DFT results

We ran HSE06 on r2SCAN+rVV10 geometries on Ba-substituted perovskite SrZrO3 (2 Ba on Sr sites per 8 formula units) (single SQS, zero stress, space group P21/m) (remark: not checked against measurements) and found that its calculated band gap is 5.15 eV. We ran r2SCAN+rVV10 on NaCl-type GaN with Lu substituting 8.33% of the cations (unstressed, disorder represented by a single Ga44Lu4N48 quasirandom cell) (remark: the same calculation in HSE06 missed its lab check) and found that its calculated band gap (counting any defect levels) is 1.10 eV. When a 5-layer stack of WSe2 in AbA BcB CbC BcB AbA stacking (stacking order: bottom → top, anions: uppercase) is calculated with optB86b-vdW (remark: not checked against measurements), the calculated band gap is 1.06 eV. We ran optB86b-vdW on a HfSe2/CuInP2Se6 heterostructure (monolayer on polar monolayer) ((√3×√3)R30° on (1×1), polar layer strained to fit, with HfSe2 on its Cu-bearing face and its dipole pointing toward that face) (remark: not checked against measurements) and found that its calculated band gap is 0.48 eV. We ran HSE06 on r2SCAN+rVV10 geometries on the polar o-phase of HfO2 (Pca2₁) (stress-free, uniform polarization reversal with the polar and spacer layers swapping roles) (remark: another path to the same state is lower) and found that its calculated band gap (at the transition state) is 6.91 eV.